First-principles data

1. interstitial H near the interface of SiO2 on relaxed Si0.25Ge0.75(001), 2.8 Å into the amorphous SiO2 from interface 2, bonded to 1 Ge at charge +1, bonded to 1 H at charge -1: r2SCAN meta-GGA (remark: one site in one model; the defect moves or rebonds away from this site; the same calculation in HSE06 missed its lab check) 0/-1 trap level above the Si0.25Ge0.75 valence band edge 0.07 eV